Crystal	Case	Method	Remark	Initial-state O 1s binding-energy shift (relative to its element's mean in the defect-free film) [eV]	Initial-state O 1s binding-energy shift (relative to the same atom without the defect) [eV]
amorphous InGaZnO4 (cooled at 3 K/ps)	O atom (bonded to 3 In and 1 Zn; 3.47 Å from the defect) at an O vacancy holding one H (charge -1; as H on metal; the missing O was bonded to 1 In, 1 Ga and 2 Zn; nearest metals Ga at 1.7 Å, Zn at 1.9 Å, In at 2.4 Å, Zn at 2.5 Å and Ga at 3.5 Å)	r2SCAN meta-GGA	not checked against measurements; a learned potential made the glass; it may ionize in a larger cell; metals trap two of the electrons, and in HSE06 such forms are almost never as stable as charge +1; without the cell's charged background, about 0.2 eV higher per unit of positive charge; with the core hole its sign may differ	-0.13	0.04